Computed values

When C6H12Bi2O8 [P-1] is calculated with DD-r²SCANH, the calculated energy band gap is 4.39 eV.
When Mg2Pb2SeTe3 [P-4m2] is calculated with GW (G₀W₀@r²SCAN), the calculated energy band gap is 1.11 eV.
When NbVO4 [P21/m] is calculated with LDA, the calculated energy band gap is 0.00 eV.
We ran PBEsol on Ni3CoLa4O10 [P-1] and found that its calculated energy band gap is 0.00 eV.
When yttrium disilicide [I41/amd] (cell parameters taken from USi2) is calculated with TM, the calculated energy band gap is 0.00 eV. Experimentally, unstrained YSi2 (phase not stated) has a band gap of 0 eV (metallic, no gap).
We ran N12 on C12H12Br4CuN2 [P-1] (at 4 GPa) and found that its calculated energy band gap is 0.00 eV.
We ran HSE06 on MnScCl5 [C2/c] and found that its calculated energy band gap is 4.56 eV.
When Pb4SSe2Te [P2/m] is calculated with LDA (remark: doubtful: the gap is so narrow that the bands may be crossed or inverted), the calculated energy band gap is 0.09 eV.
We ran DD-RSH-CAM on TlKI2 [R-3m] (at 6 GPa) and found that its calculated energy band gap is 3.99 eV.
When Pd5Ir3 [P4/mmm] is calculated with HSE06, the calculated energy band gap is 0.00 eV.
When AlNi2Mg [P4/mmm] is calculated with r²SCAN+rVV10, the calculated energy band gap is 0.00 eV.
When La4PTe3 [R-3m] is calculated with PBEsol, the calculated energy band gap is 0.00 eV.
When TaScN2O [Fmmm] is calculated with PBEsol, the calculated energy band gap is 0.73 eV.
When CoGaF6 [R-3] (cell parameters taken from CrCoF6) is calculated with r²SCAN+rVV10 (remark: doubtful: the run may have ended in a false, metastable or unconverged electronic or spin state), the calculated energy band gap is 0.00 eV.
When WMnN2 [P63/mmc] is calculated with HSE03, the calculated energy band gap is 0.00 eV.
We ran DSH on beryllium diphosphide [P21/c] (-0.5% biaxial strain parallel to (010)) and found that its calculated energy band gap is 1.76 eV.